Simulation summary

Within transition-state theory on rev-vdW-DF2//r2SCAN+rVV10, the reaction C4H9S* → C4H8 + SH* at a full inhibitor layer of butanethiol (bound by BuSH → C4H9S* + ½ H2; 5.7 per nm²) on bare Ru(0001) (1.57 nm² cell) (remark: r2SCAN+rVV10 missed its lab check on layers' densities and losses; a lower path may exist; the product isn't quite the equation's; with estimated vibrations) is found to have a base-10 logarithm of the reverse rate coefficient in s⁻¹ at 250 °C of 3.6.

An O atom (bonded to 1 In, 1 Ga and 2 Zn; to 1 Ga and 2 Zn without the defect; 3.39 Å from the defect) at interstitial H (charge -1; as a hydroxyl; nearest metals Zn at 2.5 Å, Zn at 2.6 Å, Zn at 2.6 Å, In at 2.9 Å and In at 2.9 Å) in In-Ga-Zn oxide (amorphous, 5:1:3 metal atomic ratio) was studied in DFT-r2SCAN (remark: such values missed their lab check; a learned potential made the glass; metals trap two of the electrons, and in HSE06 such forms are almost never as stable as charge +1; includes a lasting rearrangement of the glass), where its ¹⁷O quadrupolar coupling constant C_Q equals 2.55 MHz and its quadrupolar asymmetry equals 0.38.